Computed values

compound & space group & case & functional & remark & result & expt. \\
\hline
trigonal AlN3ScY & P3m1 & (11-20) facet, 9.5 Å thin film & DFT-HSE06 & - & theoretical lowest direct band-gap energy E_dir 2.138 eV & - \\
B1 yttrium nitride & - & (001) facet, 12.1 Å thin film & DFT-PBEsol & - & E_vac − E_CBM 3.2 eV & - \\
CsLiBr2 & P4/nmm & - & revPBE+D3(BJ) & - & formation enthalpy -1.9 eV per atom & - \\
hexagonal zinc sulfide & - & (11-20) facet, 7.7 Å thin film & revPBE & - & E_vac − E_CBM 3.4 eV & ZnS (phase not stated): electron affinity = 3.9 eV (300 K) \\
InBP2 & P3m1 & (11-20) surface, 7.3 Å film & r2SCAN+SOC & doubtful: it includes the strain energy of another functional's geometry & γ_surf 0.1 J/m² & - \\
LaTiGe2 & Cmcm & (001) surface, 8.3 Å film & DFT-r2SCAN & - & theoretical band gap 0.0 eV & - \\
trigonal Mo2Te6W & P3m1 & substitutional Fe on the Mo site (site 2 of 2), substituted fraction x = 1/8 & DFT-PBE & - & theoretical energy of the lowest unoccupied state relative to the highest occupied state 0.165 eV & - \\
tetragonal thorium oxysulfide (ThOS) & P4/nmm & - & DFT-PBEsol & - & ω_max(Γ) of the simulation cell 512.2 cm^-1 & - \\
orthorhombic MgS2SeZn2 & F222 & - & HSE06@PBE & - & theoretical band gap 2.9 eV & - \\
tetragonal Ag2Si2Sr & I4/mmm & neutral Ag antisite on the Si site, vs. pure elements, 25 atoms/cell & MACE-MPA-0 (machine-learned potential) & - & E_f 0.6 eV & - \\
SnGe3Si8 & P3m1 & P substituting for Si (site 5 of 8), 1 in 24 & DFT-PBE & doubtful: it includes the strain energy of another functional's geometry & substitution energy 0.3 eV & - \\
orthorhombic InN6Sc5 & Cmmm & substitutional O on the N site (site 3 of 4), substituted fraction x = 1/12 & DFT-PBE & - & unit cell dimension a 4.547 angstrom; lattice parameter b 13.61 angstrom; cell length c 4.564 angstrom; average nearest-neighbor distance at the 6-coordinate dopant site 2.326 angstrom; relative variation of the volume per atom -0.311 % & - \\
Ta2NbCr3N6 & P31m & - & DFT-HSE06 & - & largest local spin magnetic moment μ_spin 2.519 μB & - \\
monoclinic silicon (Si) & C2/m & (001) facet, H-terminated 4.7 Å slab & DFT-HSE06 & - & theoretical band gap 2.7 eV & bulk Si (Fd-3m): band gap = 1.11 eV (300 K) \\
trigonal AgAuCuSn & P3m1 & (11-20) facet, 6.3 Å thin film & DFT-PBEsol & - & ⟨dNN⟩ 2.566 angstrom; film thickness (nucleus to nucleus) 4.329 angstrom; minimum distance between any two atoms 2.540 angstrom & - \\
defect stannite zinc indium selenide & I-42m & (101) facet, 10.2 Å thin film & DFT-PBEsol & - & ionization energy 5.7 eV & - \\